Task: estimate the r2SCAN result for the rhombohedral Cu3Al4(11-20) surface (R-3m, rhombohedral) (5.6 Å thick film).
Answer: D(E) averaged from about 0.2 eV below to about 0.2 eV above E_F 0.356 states/eV per atom

Task: estimate the r2SCAN result for the rhombohedral Sc2BiSe(10-10) surface (R-3m, rhombohedral) (3.4 Å thick film).
Answer: D(E) averaged from about 0.2 eV below to about 0.2 eV above E_F 1.127 states/eV per atom

Task: estimate the LDA result for tetragonal LaRhNiSnSb (P4/nmm, tetragonal) (remark: doubtful).
Answer: D(E) averaged from about 0.2 eV below to about 0.2 eV above E_F 0.684 states/eV per atom

Task: estimate the LDA result for the orthorhombic BaMg5Pt2(010) surface (Immm, orthorhombic) (8.2 Å thick film) (remark: doubtful).
Answer: D(E) averaged from about 0.2 eV below to about 0.2 eV above E_F 0.504 states/eV per atom

Task: estimate the PBEsol result for the (101) surface of Sr5AgZn4 (P4/mmm) (7.5 Å film).
Answer: D(E) averaged from about 0.2 eV below to about 0.2 eV above E_F 0.838 states/eV per atom

Q: What does PBEsol give for the (100) surface of Fe7Ni3 (C2/m) (18.8 Å film)?
A: The D(E) averaged from about 0.2 eV below to about 0.2 eV above E_F is 1.189 states/eV per atom, the spin polarisation of the electronic states near the Fermi level is -22.01 % and the maximum spin magnetic moment on a single atom is 2.902 μB.

Q: What does PBEsol give for a film with its surfaces parallel to the (010) planes of Ta2NbAsP2 (thickness ≈ 15 Å, indexed as {10-10} in the underlying hexagonal cell, Mo substituted for the outermost Ta)?
A: The D(E) averaged from about 0.2 eV below to about 0.2 eV above E_F is 0.464 states/eV per atom.

Task: estimate the PBEsol result for the tetragonal BaAg2Sb2(110) surface (P4/nmm, tetragonal) (9.5 Å thick film).
Answer: D(E) averaged from about 0.2 eV below to about 0.2 eV above E_F 0.441 states/eV per atom

Task: estimate the v2-sregTM result for tetragonal Pt2Au (I4/mmm, tetragonal).
Answer: D(E) averaged from about 0.2 eV below to about 0.2 eV above E_F 1.212 states/eV per atom and average v_F 3.696 10⁵ m/s

Q: What does r2SCAN give for the (10-11) surface of Ir3Cu2 (R-3m) (9.2 Å film)?
A: The D(E) averaged from about 0.2 eV below to about 0.2 eV above E_F is 1.089 states/eV per atom.

Task: estimate the MS-PBEl result for the cubic LiMoOsAl(110) surface (F-43m, cubic) (6.4 Å thick film).
Answer: D(E) averaged from about 0.2 eV below to about 0.2 eV above E_F 0.860 states/eV per atom

Q: What does HSEsol give for the (110) surface of Ta2MoPd (P4/mmm) (9.1 Å film) (remark: doubtful)?
A: The D(E) averaged from about 0.2 eV below to about 0.2 eV above E_F is 0.485 states/eV per atom.